DFT results

When the neutral Si(Ge) defect (site 5 of 9) in Ge9Si (Cm) (30-atom cell) is calculated with RPBE, the calculated largest Eg near the Fermi energy is 0.447 eV and the calculated gap between the highest occupied and lowest unoccupied levels is 0.447 eV. We ran LDA on Zr substituting for Hf in HfTi2NbN4 (C2/m) (25% Zr) (remark: doubtful: a reported test of magnetic order or of stability may not show what is said of it) and found that its mean density of states in a window of roughly ±0.4 eV centred on EF is 0.382 states/eV per atom.